Q: What does HSE give for a Ga dangling bond (backed by three N) with Mg in place of the Ga near the interface of Si3N4 on the polar faces of GaN (0.6 Å into the GaN from interface 1, the Ga face, (0001), of GaN against Si3N4) (remark: one site in one model; one charge is only metastable; this method missed its lab check)?
A: The energy of the 0/-1 transition level relative to the valence-band edge of GaN is 3.47 eV.

Q: What does TASK give for an N vacancy with added 2 F near the interface of SiO2 on GaN(1-100) (0.5 Å into the GaN from interface 1) (remark: one site in one model; its depth differs with its charge; the same calculation in HSE06 missed its lab check)?
A: The energy of the +1/-1 transition level relative to the valence-band edge of GaN is 2.52 eV.

Task: estimate the TASK result for a Ga-site vacancy with H added, near the interface of Al₂O₃ on GaN(0001) (0.8 Å from the Al₂O₃/Ga-face GaN(0001) interface (interface 1), on the GaN side) (remark: one site in one model; one charge is only metastable; includes a wider rearrangement of the stack; a broken-symmetry spin state; the same calculation in HSE06 missed its lab check).
Answer: energy of the +1/0 transition level relative to the valence-band edge of GaN -0.24 eV